DFT results

[r2SCAN] Ho4NiBi3 (space group Pmm2), no spin: formation energy per atom = -0.69 eV/atom
[r²SCAN+rVV10] NdTlTe₄ (space group P4/nbm, tetragonal), face: (0 0 1): area-averaged γ of the equilibrium crystal shape (ECS) = 0.42 J m⁻², percentage area of the main crystallographic form in the equilibrium habit = 42 %, particle flatness (Wulff model) = 1.68, degree of elongation of the equilibrium particle shape = 1, sphericity of the Wulff shape = 0.87, formation energy of a 5 nm nanoparticle = -0.732 eV/atom
[PBE] lanthanum disilicide(101̄1) (space group P6/mmm, hexagonal): workfunction = 3.81 eV
[PBEsol Born-Oppenheimer dynamics] Al displaced from its lattice site in GaP at +1.7% strain: displacement threshold = 9.16 eV
[r2SCAN] Mg2Cu (space group Fddd): formation energy per atom = -0.10 eV/atom [expt.: formation enthalpy -6.95 kcal/mol, or -0.1 eV/atom (298 K)]
[B3LYP-D3(BJ) energies with OrbMol vibrations in transition-state theory] SiH₂Cl₂ at 100 °C: log10 of the oxide selectivity = -5.94
[r2SCAN] InNi₆Sb (space group P6̄m2, hexagonal): magnetic moment = 0.00 Bohr magnetons per atom
[r²SCAN+rVV10] ordered Cs₀.₅K₀.₅S (space group P6₃/mmc, hexagonal): formation energy per atom = -1.13 eV/atom
[r2SCAN] EuBa₂O₃ (space group P3̄m1, trigonal): D_calc = 6.82 g/cm3, E_compound − E_competing phases = 25 meV per atom, cohesive energy = 5.29 eV/atom, DOS at the Fermi level = 0.57 per eV per atom
[r²SCAN+rVV10] Ba₂TeF₂ (space group P3̄m1, trigonal): magnetic moment = 0.00 Bohr magnetons per atom
[VASP (PBEsol with hybrid band edges)] GeSi alloy (Si fraction: 30%, dopant: Ga, doping level: 10^19.15/cm³, growth temperature: 700 °C): decimal logarithm of the hole number density per cubic centimetre = 19.15, acceptor ionisation energy = 0.0186 eV
[vdW-DF3-opt2] RhCsP (space group P4/nmm, tetragonal): magnetic moment = 0.00 Bohr magnetons per atom